Calculated properties

When rhombohedral Hf3Mo3Sn2 [R32, No. 155] (biaxially strained by +2.4% in the (11-20) plane) is calculated with r²SCAN, the unit-cell parameter c is 9.335 Å, the density ρ is 11.50 g/cm³, the ⟨d_NN⟩ is 2.729 Å, the shortest Hf–neighbor distance in the first coordination shell is 2.633 Å, the largest Hf–ligand distance in the first coordination shell is 3.443 Å and the perpendicular strain ε_⊥ along the (11-20) normal is -2.642 %.
We ran PBEsol on tetragonal Sr2HfRuO6 [I4/m, No. 87] (uniaxially strained by +1.6% along [100]) and found that its unit-cell parameter c is 8.018 Å, its density ρ is 7.167 g/cm³, its ⟨d_NN⟩ is 2.112 Å, its shortest Hf–neighbor distance in the first coordination shell is 2.039 Å, its largest Hf–ligand distance in the first coordination shell is 2.053 Å and its average transverse strain is -0.452 %.